Calculated properties

We ran DFT-HSE06 on the La_{Zr}-Ti_{Hf} complex in ordered Hf0.5Zr0.5O2 (Pc) (ordered alloy, ground-state structure in each charge state) (remark: the pair may not be bound; not checked against measurements) and found that its ε(-2/-3) − Ev is 5.32 eV, its dε(-2/-3)/dP, referenced to the VBM is 25 meV/GPa and its pressure coefficient of EC − ε(-2/-3) is -14 meV/GPa.
We ran B2GP-PLYP-D3(BJ)//ωB97X-D3(BJ) on the gas-phase dissociative electron attachment e⁻ + Si(OMe)3(dmp) → Si(OMe)3⁻ + dmp (dmp: 3-dimethylaminopropyl) (remark: not checked against measurements) and found that its Eth (thermochemical, 0 K) is 2.66 eV.
We ran HISS on near-interface V_Ga, fully strained (pseudomorphic) Al0.5Ga0.5N on GaN(0001) (3.6 Å deep in GaN from interface 1, the Ga-polar (0001) face of GaN in contact with Al0.5Ga0.5N, 4-fold N coordinated) (remark: one site in one model; a metastable level in HSE06; the defect moves or rebonds away from this site; the same calculation in HSE06 missed its lab check) and found that its energy of the +3/+2 transition level relative to the valence-band edge of GaN is 1.40 eV.
When F transfer from adsorbed MoF3 to the Mo/Si-terminated tetragonal MoSi2(110) surface to give MoF2* and F* is calculated with harmonic transition-state theory on optB88-vdW//rev-vdW-DF2 (remark: the same calculation in rev-vdW-DF2 missed its lab check on barriers), the lg(k_fwd/s⁻¹) at 200 °C is 4.9, the lg(k_fwd/s⁻¹) at 300 °C is 6.2, the lg(k_fwd/s⁻¹) at 400 °C is 7.2 and the log10 of the site-normalized backward rate constant in s⁻¹ at unit coverages, 300 °C is 7.1.
When an additional zinc atom in the amorphous Nb2O5 matrix (εF = Eg/2, referenced to the VBM) is calculated with DD-PBE0 on r2SCAN geometries (remark: not checked against measurements; a learned potential made the glass), the stable charge state q is 2 e.
We ran LC-ωPBE-D3(BJ)/SMD//B3LYP-D4 on the aqueous cleavage of the Sc-O bond of ScCl2(H2O)-OSc(OH)2(H2O) (a cluster model of Sc2O3) by HF with H3O⁺ (3 further explicit waters, etchant at 1 mol/L, its parts already together, an alternative to the lowest path found, a path on which the metal first binds the new group) (remark: this method missed its lab check; the metal has fewer neighbors than in many solids, so may react far more easily than its film; the metal may hold too few waters; ωB97M-V's barriers on metals are below measured ones; forms with a further bridge, which can be much lower, were left out) and found that its Gibbs free energy barrier at 25 °C (largest rise from the reactants or any preceding minimum) is 53.6 kJ mol⁻¹.
We ran harmonic transition-state theory on rev-vdW-DF2 on the reaction Al(CH3CH(CH2)CH3)2(MeCp)* → Al(CH3CH(CH2)CH3)2* + (MeCp)* on Al-terminated D023-ZrAl3(110) (remark: this method missed its lab check on barriers) and found that its lg(k_fwd/s⁻¹) at 200 °C is 12.0, its lg(k_fwd/s⁻¹) at 300 °C is 12.3, its lg(k_fwd/s⁻¹) at 400 °C is 12.5, its log10 of the site-normalized backward rate constant in s⁻¹ at unit coverages, 300 °C is 4.8 and its log10 of the fraction of gas-phase collisions with the surface that lead to reaction at 300 °C is 0.0.
We ran optB88-vdW//rev-vdW-DF2 on the reaction SiH3CH3* → SiH2CH3* + H* on Si-terminated Mo3Si(110) precovered with 3.7 PF3 per nm² (1.35 nm² surface supercell) (remark: the same calculation in rev-vdW-DF2 missed its lab check on clean surfaces' barriers; the saddle has no imaginary mode on a rigid slab; the layer rearranges into a higher form than its reference, and a lower one may exist) and found that its apparent activation energy relative to the gas-phase reactant is -0.72 eV and its TS energy shift, covered minus clean surface, gas-referenced is 0.20 eV.
When a surface Zn atom (bonded to 3 O, and to O of the adsorbate; 1.3 Å below the adsorbate-free surface's top heavy atom) beside the adsorbed product of the step O-ZnEt* + H2O2 → O-Zn(OEt)* + H2O (earlier: ZnEt2 binds at O-H and loses Et as C2H6) on hydroxylated wurtzite ZnO(0001), with 5.6 bridging OH per nm² (coverage 0.92 per nm²) is calculated with r2SCAN ΔSCF on r2SCAN+rVV10 geometries (remark: its lab check passed, but had no case like this; the slab has an unscreened polarization field; the slab's own field lowers the top's lines by roughly 0.2 eV against the substrate's; the product may have lower forms), the XPS chemical shift of Zn 2p3/2 from the substrate component is 0.20 eV and the Zn 2p3/2 XPS shift due to initial-state effects, measured from the substrate's own peak is 0.08 eV.
We ran r2SCAN+rVV10 on the band of the antisymmetric C-H stretch of CH3 bonded to N (the higher in wavenumber of 2 such; 2 modes per cell) at the reacting site before the step O-H* + O-SiMe2(NMe2)* → (O)2SiMe2* + HNMe2 (earlier: SiMe2(NMe2)2 binds at O-H and loses NMe2 as HNMe2) on hydroxylated α-Al2O3(0001) (15.3 bridging OH/nm²) (1.4 nm² supercell) (remark: not checked against measurements) and found that its infrared intensity I⊥ (per cell, field perpendicular to the surface plane) is 0.7 km/mol.
When Be/Ti co-doped zinc-blende AlN (16.7% Be and 16.7% Ti, as fractions of cation sites) (fully relaxed, single Al32Be8Ti8N48 SQS) is calculated with r2SCAN+rVV10, the mean net Bader charge of Al is 2.49 e, the mean net Bader charge of Ti is 2.02 e, the mean net Bader charge of Be is 1.73 e and the mean net Bader charge of N is -2.28 e.
We ran binary-encounter-Bethe (BEB) theory on Hartree-Fock orbitals with an ωB97M-V threshold on gaseous MgH(NiPr2) (name: (diisopropylamido)hydridomagnesium) (remark: not checked against measurements) and found that its total ionization cross section at an incident electron energy of 8 eV is 0.171 Å², its total ionization cross section at an incident electron energy of 10 eV is 0.660 Å², its total ionization cross section at an incident electron energy of 12 eV is 1.42 Å², its total ionization cross section at an incident electron energy of 15 eV is 3.38 Å², its total ionization cross section at an incident electron energy of 20 eV is 8.09 Å² and its total ionization cross section at an incident electron energy of 30 eV is 14.9 Å².
When thermal ALD of ruthenium films on Ru(0001) from Ru(CO)5, with CH3CH2OH as the second reactant (doses: 10 Pa for 2 s then 100 Pa for 10 s, with 5 s purges) is calculated with a mean-field microkinetic model on rev-vdW-DF2 (worse than guessing on published processes) (remark: this model missed its lab check; the model has no sink for the precursor's carbon, so any that stays limits growth; unlimited, CVD-like growth from an endless supply of gas, with solid C favoured; not yet steady), the net Ru gain per ALD cycle at a substrate temperature of 200 °C is 140 atoms/nm².
When interstitial C in Ga3AlP4 (P-43m) (an ordered alloy) is calculated with DFT-HSE06 (remark: a lower state may be missing; this method missed its lab check on levels), the ZPL (h⁺ capture at q = -1) is 1.42 eV, the Franck–Condon relaxation energy on hole trapping by the -1 charge state is 0.35 eV, the mean phonon energy of the q → q + 1 hole-capture transition with q = -1 is 54 meV, the lower-bound Huang-Rhys factor for capture of a hole by the defect with charge -1 is 6.6, the classical hole capture barrier from the configuration coordinate diagram (initial charge -1) is 0.80 eV and the emission maximum assuming radiative hole capture by a center of charge -1 is 1.06 eV.
We ran HSE06 on r2SCAN geometries on an In atom (with a share of the trapped electrons; neighbours O at 2.17, 2.18, 2.50 and 2.53 Å; nearest metal Zn at 2.66 Å; 1.79 Å from the defect) at an O vacancy holding one H (charge -1; as H on metal; the missing O was bonded to 1 In and 3 Zn; nearest metals Zn at 1.7 Å, In at 1.8 Å, Zn at 2.2 Å, Zn at 2.5 Å and Zn at 3.5 Å) in In-Ga-Zn oxide (amorphous, 1:1:2 metal atomic ratio) (remark: such values missed their lab check, which had only other elements; a learned potential made the glass; it may ionize in a larger cell; metals trap two of the electrons, and in HSE06 such forms are almost never as stable as charge +1; the sign means little, as η is near 1) and found that its indium-115 quadrupolar coupling C_Q is 276 MHz and its asymmetry parameter of the nuclear quadrupole interaction is 0.97.
When the etch step (*Ge)(*GeH)(*Si)SiH + F2(g) → (*Ge)(*GeH)SiHF + *SiF (F2 breaking the Si-Si back bond) on Si0.5Ge0.5(100)-(2×1), with one H on each dimer atom (at the Si that starts bonded to H at 1.49, Si at 2.36, Ge at 2.40 and Ge at 2.45 Å, whose 2.36 Å bond breaks, 1.22 nm² cell) is calculated with r2SCAN+rVV10 (remark: one random arrangement of the alloy), the outward dipole difference per cell, μ_final − μ_initial, between the surfaces after and before the step, with any gaseous product desorbed is -0.17 e Å.
When a single Nb adatom on bare Si(100), with buckled dimers (p(2×2)) is calculated with transition-state theory on PBEsol with r2SCAN+rVV10's prefactor (remark: the same calculation in r2SCAN+rVV10 missed its lab check on barriers; assumes that the spin changes freely along the path), the Γ_hop per path in the easiest direction at 25 °C is 6.1e-25 s⁻¹, the Γ_hop per path in the easiest direction at 100 °C is 1.8e-17 s⁻¹, the Γ_hop per path in the easiest direction at 250 °C is 5.6e-09 s⁻¹ and the Γ_hop per path in the easiest direction at 400 °C is 0.00029 s⁻¹.
We ran DFT-PBEsol on the band of the O-H stretch of OH bonded to Si (one mode per cell) at the reacting site after the step Si-O-H* + HfCl4 → Si-O-HfCl3* + HCl (earlier: SiCl4 binds at O-H and loses Cl as HCl, then H2O replaces the grafted group's Cl with OH, releasing HCl (three times)) on hydroxylated α-cristobalite SiO2(101) (single silanols, 4.9 OH/nm²) (1.6 nm² supercell) (remark: not checked against measurements; the product may have lower forms) and found that its infrared intensity I⊥ (per cell, field perpendicular to the surface plane) is 43 km/mol.
We ran DFT (LDA) on Co_Ni at the Σ7 (321)[-111] STGB in CsCl-type NiAl (3.26 solute atoms/nm²) (remark: the functionals differ on the solute's moment) and found that its local magnetic moment on the Co solute is 0.00 μ_B.
We ran DD-PBE0 on HSE06 geometries on the La_{Hf}-Cu_{i} complex in monoclinic hafnium oxide (charge +1, spin 1/2, about C1 symmetry, nucleus: O with 1 Cu at 1.91 Å and 3 Hf at 2.13 to 2.20 Å, 1.91 Å from the atom with the most spin) and found that its isotropic ¹⁷O HFCC is -32.9 MHz, its ¹⁷O anisotropic HFCC A_aniso (A∥ = A_iso + 2A_aniso) is -17.8 MHz, its ¹⁷O quadrupole coupling constant is -3.24 MHz and its local spin population from Voronoi analysis is 0.098 electrons.
When vanadium (V, which isn't a vacancy) on Li's site in ferroelectric LiNbO3 (R3c) is calculated with DD-RSH-CAM (remark: this method missed its lab check on levels), the zero-phonon line energy E_ZPL for capture of an electron by the defect with charge +3 is 3.34 eV, the relaxation energy for electron capture in charge state +3 is 1.35 eV, the avg. phonon energy (e⁻ capture at q = +3) is 82 meV, the lower limit on the Huang–Rhys factor for electron capture by a center of charge +3 is 16.4, the classical NMP barrier (e⁻ capture, initial charge state +3) is 0.73 eV and the emission peak energy for radiative electron capture in charge state +3 is 1.99 eV.
We ran DFT-HSE06 on interstitial O near the SiO2/GaN interfaces on both polar faces (3.0 Å into the GaN from interface 1, the Ga face, (0001), of GaN against SiO2, bonded to 4 Ga at charge +2, bonded to 3 Ga + 1 N at charge 0) (remark: one site in one model; includes a wider rearrangement of the stack; the defect moves or rebonds away from this site; this method missed its lab check) and found that its vertical trap level above EV of GaN, charge state +2 → +1 is 2.26 eV, its relaxation energy after the vertical transition from charge +2 to +1 is 0.89 eV, its vertical trap level above EV of GaN, charge state +1 → +2 is 0.53 eV, its relaxation energy after the vertical transition from charge +1 to +2 is 0.85 eV and its 1D configuration coordinate offset ΔQ, charge states +2/+1 is 2.4 amu^½ Å.
We ran PBEsol at r2SCAN's lattice on the Si_{Hf}-V_{Hf} complex in hafnon (hafnium silicate) (charge -4, C2 symmetry, local vibrational mode: the 2nd highest of 3 found about its light atoms, in a phonon gap) (remark: its lab check passed, but had no case like this) and found that its harmonic frequency ω is 739 cm⁻¹.
We ran scalar-relativistic CCSD(T) on an isolated neutral Ca–V atom pair (head-on approach along the lowest potential curve found, at the stated c.m. energy) (remark: not checked against measurements; a point of its curve is missing) and found that its apsis of the collision at 30 eV is 1.225 Å.
When H-MoSTe (Te-Mo-S upward) on MoSe2, AbA BcB stacked heterobilayer (sites labeled bottom to top, uppercase for anions and lowercase for cations, strained to the same lattice parameter) is calculated with optB86b-vdW (remark: not checked against measurements), the valence band maximum with respect to the top-surface vacuum level is -6.129 eV and the conduction band edge Ec relative to the vacuum level on the upper side is -5.404 eV.
When a C atom (bonded to 3 H and Si; one of 2 alike) of intact adsorbed SiMe2(NMe2)2 on hydroxylated anatase TiO2(001) slab with 4.7 terminally bound OH per nm² of surface (areal coverage of 0.78 per square nanometer) is calculated with PBEsol ΔSCF on r2SCAN+rVV10 geometries (remark: not checked against measurements; the real surface's full reconstruction is left out; at best metastable, as a reacted form is lower), the C 1s BE shift referenced to C attached to 3 H and one Si in BDMADMS vapor is -0.43 eV.
When an O atom (bonded to 3 In and 1 Zn; to 4 In and 1 Zn without the defect; 4.00 Å from the defect) at an O vacancy holding two H (charge +2; as one H on metal and a hydroxyl; the missing O was bonded to 2 In and 2 Zn; nearest metals Zn at 2.2 Å, In at 2.2 Å, Zn at 2.3 Å, In at 2.6 Å and In at 2.9 Å) in a-InZnO (In:Zn = 2:1) is calculated with DFT-r2SCAN (remark: not checked against measurements; a learned potential made the glass; includes a lasting rearrangement of the glass; without the cell's charged background, about 0.2 eV higher per unit of positive charge; with the core hole its sign may differ), the initial-state O 1s core-level binding energy shift relative to the O average in the defect-free film is -0.01 eV and the change in the atom's initial-state O 1s binding energy on introducing the defect is 0.09 eV.
When the first intermediate in the aqueous cleavage of the Si-N bond of Si(OSiH3)(NH2)2-NHSiH3 (a cluster model of silicon oxynitride) by HF2⁻ with NH4⁺ (3 further explicit waters, etchant at 1 mol/L, its parts already together, associative path; at this point: adduct) is calculated with ωB97M-V/SMD//B3LYP-D4, the Wiberg bond order (WBO) of the silicon–nitrogen bond to the leaving group is 0.76, the intrinsic atomic orbital partial charge on the central silicon atom is 1.80 e, the q_IAO(leaving N) is -1.18 e and the Si–F Wiberg index for the newly created bond is 0.46.
When gallium replacing aluminum at the 60-degree (1/2)⟨110⟩ dislocation in aluminum (Al) (Fm-3m) (Burgers vector b = 1/2⟨110⟩, ξ = ⟨110⟩, glide on (111), linear defect density of 1 per 8.5 Å) is calculated with r2SCAN on PBEsol geometries (remark: this method missed its lab check), the segregation energy to the dislocation, sign chosen so that positive means attraction is 0.09 eV.
We ran LDA on r2SCAN+rVV10 geometries on a short-circuited TiN(111)/Hf0.5Zr0.5O2(001)/TiN(111) capacitor with a polar Pca2_1 film and N-terminated electrodes (8 cation planes thick, ordered alloy, rock-salt TiN strained to fit the film, abrupt single-domain model, polarization counted from cubic fluorite, with 1 O added for each outermost cation at its top interface, polarized away from the top interface) (remark: not checked against measurements; an electrode reconstructed; an electrode reconstructed in the reference capacitor; includes any change in the interface's reconstruction) and found that its uncorrected ΔEox (stoichiometric → oxidised interface, vs. O2 at 0 K) is -2.77 eV per O added.
We ran DFT-r2SCAN on an In atom (bonded to 4 O; 3.06 Å from the defect) at an O vacancy (charge +2; the missing O was bonded to 2 In and 1 Ga; nearest metals Ga at 2.1 Å, In at 2.5 Å, In at 2.7 Å, In at 3.1 Å and In at 3.2 Å) in a-InGaO (In:Ga = 3:1) (remark: not checked against measurements; a learned potential made the glass; without the cell's charged background, about 0.2 eV higher per unit of positive charge; with the core hole its sign may differ) and found that its initial-state In 1s core-level binding energy shift relative to the In average in the defect-free film is 0.08 eV and its change in the atom's initial-state In 1s binding energy on introducing the defect is -0.12 eV.
When the formation of Hf(OH)3(NH2) and HfF(OH)3 from HF and Hf(OH)3(NHHf(OH)3) in an aqueous medium (un-ionized molecules at 1 M in pure water, without explicit solvation) is calculated with LC-ωPBE-D3(BJ)/SMD//B3LYP-D4 (remark: checked against only a few measurements; the continuum hydrates HF too weakly), the free-energy change ΔG from reactants to products at 25 °C is -123.5 kJ mol⁻¹.